Q: What does LDA give for the V_Al[0] defect (site 2 of 2) in monoclinic Al2Mg2CaN4 (Cm) (periodic cell with 27 atoms)?
A: The net spin moment of the cell is 2.937 μB and the largest spin moment on one atom is 0.416 μB.